With HSE06-D3(BJ)//r²SCAN+rVV10, we obtain for the reaction N-AlEt2* + NH3 + NH3 → N-AlEt(NH2)* + C2H6 + NH3 (co-reactant's ligand exchange; following N-H* + AlEt3 → N-AlEt2* + C2H6; the grafted Al is bonded to one N and two NH2 of the surface) on β-Si3N4(0001) with 6.0 NH2 and 6.0 NH per nm² (1.50 nm² cell) (remark: not checked against measurements; includes a rearrangement of the surface; other bonds change too) a coadsorption energy of both molecules in the pre-reaction state, negative when bound of -1.24 eV.
With PBEsol on r²SCAN geometries, we obtain for interstitial Sn in amorphous Ta4N5 (initially placed in the largest voids and relaxed, averaged over sites) (remark: the same calculation in r2SCAN missed its lab check; a learned potential made the glass; other atoms move most in some hops; single hops understate the barrier to diffusion) a min Em (single hop) of 1.91 eV.
With r²SCAN on r²SCAN+rVV10 geometries, we obtain for a surface Mg atom (bonded to H and 5 O; level with the adsorbate-free surface's top heavy atom) beside intact adsorbed SiH2(NEt2)2 on bare MgO(100) (coverage 0.57 per nm²) an initial-state Bader charge of Mg (no core hole) of 1.67 e and an atoms-in-molecules (AIM) charge on Mg with the core vacancy present and its charge counted of 2.25 e.
With DFT-r2SCAN, we obtain for a Zn atom (bonded to 4 O; 3.83 Å from the defect) at an O vacancy (charge 0; the missing O was bonded to 4 In; nearest metals In at 1.6 Å, In at 1.9 Å, In at 2.0 Å, In at 2.7 Å and In at 3.6 Å) in amorphous InGaZnO_x (In/Ga/Zn molar ratio 4/1/1) (remark: such values missed their lab check; a learned potential made the glass) an electric quadrupole interaction constant C_Q(⁶⁷Zn) of -15.5 MHz and a η (EFG) of 0.17.
With r²SCAN+rVV10, we obtain for the reaction W(CO)6 → W(CO)5* + CO* (dissociative adsorption) on bare TiN(100) (1.16 nm² cell) (remark: its electronic state is in doubt; the saddle covers only a later part of the step; the saddle may be that of another motion) a zero point energy correction to the activation barrier from the path's start of -0.02 eV and a ZPE correction to the transition state energy, referenced to the separated reactants of -0.05 eV.
Calculations on one Kr atom in hydrogenated amorphous silicon, with 10% H (modelled as H12Si108) (at one cell's bottleneck, in a ring of 8 Si atoms, centred 1.65 Å from the nearest atom of the undisturbed glass, closest contact Kr to H 2.54 Å) with r²SCAN+rVV10 (remark: a learned potential made the glass; bonds of the glass change; a lower path may be missing) yield a diffusion jump length λ of 2.9 Å, a largest shift in position of a glass atom from before to after the hop of 0.9 Å, a migration energy Em for that individual jump from its shallower side, computed with coarser settings of 0.38 eV and an energy barrier for that single jump from its lower-energy side at coarser settings of 0.99 eV.
With r²SCAN+rVV10, we obtain for the band of the C-H stretch of CH3 bonded to N (the 6th highest in wavenumber of 7 such; 4 modes per cell) at the reacting site after the step Ta(NMe2)5 → Ta(NMe2)4* + NMe2* on pristine Ru(0001) (cell area 1.0 nm²) (remark: such values missed their lab check in r2SCAN+rVV10; the product may have lower forms) a ν̃_harm of the band's lowest-wavenumber component of 2751 cm^-1 and a maximum harmonic wavenumber among the band's modes of 2838 cm^-1.
Calculations on an adsorbed 6-atom Bi cluster on hydroxylated monoclinic-phase HfO2(-111) carrying 2.3 terminal and 2.3 bridging OH per nm² (most stable structure that is 3D or stands on the surface) with r²SCAN+rVV10 yield a minimum Bi-Bi interatomic distance in the cluster of 3.00 Å, a d_min(O_surf) of 2.97 Å, a net Bader charge of the cluster of 0.18 e, a total Hirshfeld spin moment of the cluster of 0.0 μB and an E_adh (vs. isolated cluster at its as-adsorbed geometry, positive if bound) of 1.32 eV.
With RPBE, we obtain for C at the Σ5 symmetric tilt grain boundary on the (210) plane with [001] tilt axis in fcc Au (area per solute atom of 0.76 nm²) (remark: the same calculation in r2SCAN missed its lab check) a segregation energy at the most stable site, relative to an interstitial site in bulk Au (negative = favorable segregation) of -0.60 eV.
With r²SCAN ΔSCF on r²SCAN+rVV10 geometries, we obtain for a C atom (in C4H10AlO; bonded to 3 H and Al) of the adsorbed product of the step O-H* + AlMe2(OiPr) → O-AlMe(OiPr)* + CH4 on TiO2(001) (anatase, hydroxylated, terminal OH at 4.7 nm⁻²) (at a coverage of 0.78/nm²) (remark: not checked against measurements; the real surface's full reconstruction is left out; the product may have lower forms) a ΔEB(C 1s) relative to gaseous Me2AlOiPr (reference C bound to 3 H and Al) of -0.96 eV, an initial-state part of the C 1s shift (relative to C bonded to 3 H and Al in gaseous AlMe2(OiPr)) of 0.03 eV and a screening part of the C 1s XPS binding-energy shift relative to C bonded to 3 H and one Al in gas-phase DMAI of -0.99 eV.
With DFT-HSE06, we obtain for C on Si's site next to F on C's site in 4H-SiC (P63mc) (4H polytype, charge +2, spin 1/2, on the hexagonal site of Si and the quasi-cubic site of C, about Cs symmetry, nucleus: F with 2 Si at 1.89 Å, part of the defect, 2.7 Å from the atom with the most spin) (remark: in a test radical the isotropic part was over 25% off the all-electron value) a principal value of A(¹⁹F) with the smallest magnitude of 448 MHz, a middle-magnitude ¹⁹F HFC tensor principal component of 450 MHz, a principal value of A(¹⁹F) with the largest magnitude of 470 MHz and a core spin-polarization component of the ¹⁹F isotropic HFCC of 7.34 MHz.
Calculations on Cl substituting for Si at the metastable form of the coincidence interface of C54 TiSi2(001) with N-terminated TiN(111) (a single solute atom per 1.38 nm², 7:19 in-plane cell ratio, misoriented by 4.2°, TiN strained -3.1%/-3.6%, shortest axis taken as a and longest as c) with RPBE (remark: not checked against measurements; an idealized interface, with no sites tried inside the TiN; the clean interface may be only metastable) yield a ΔE_seg for the lowest-energy segregation site, bulk TiSi2 substitutional reference (negative = attractive) of -1.41 eV.
Calculations on vacancy-assisted Sc migration in cubic ruthenium monosilicide (Pm-3m, No. 221) (substituting for Si, as a complex with a vacant Si site) with PBEsol on r²SCAN geometries (remark: not checked against measurements; activation energies built on it missed their lab check) yield an activation energy for migration in three dimensions of 3.31 eV and an energy of the highest solute–vacancy exchange transition state above the lowest-energy solute–vacancy pair of 3.31 eV.
Calculations on a Zn atom (bonded to 4 O; 3.10 Å from the defect) at interstitial H (charge -1; as a hydroxyl; nearest metals Zn at 2.4 Å, Zn at 2.4 Å, In at 2.6 Å, Zn at 2.7 Å and In at 2.9 Å) in non-crystalline In-Zn oxide of metal composition In:Zn = 1:5 with DFT-r2SCAN (remark: such values missed their lab check; a learned potential made the glass; it may ionize in a larger cell; metals trap two of the electrons, and in HSE06 such forms are almost never as stable as charge +1) yield an electric quadrupole interaction constant C_Q(⁶⁷Zn) of 21.1 MHz and a η (EFG) of 0.55.
With DFT-r2SCAN, we obtain for zinc vacancies in zinc(II) selenide (in the q = -2 charge state) (remark: a lower structure may have been missed; this charge state may not be the stable one) a distance of the 4 nearest-neighbour Se atoms from the vacant lattice site of 2.31 Å.
With r²SCAN+rVV10 on r²SCAN geometries, we obtain for (001) cleavage through a layer of substitutional Cu on Mo sites in tetragonal molybdenum disilicide (I4/mmm, No. 139) (C11b structure, 2.44 Cu per nm² or 1 per 4 primitive cells of the plane, charge-neutral cell, cleaved between atomic planes 1.33 Å apart, Si-terminated on both sides) (remark: not checked against measurements) an E_seg per Cu atom (bulk → relaxed cleavage surface, negative values weaken cohesion) of -2.21 eV, a relative change in relaxed cleavage energy compared with the pristine crystal of -15.8 % and a relaxed W_sep (total for the two surfaces) of 4.61 J/m2.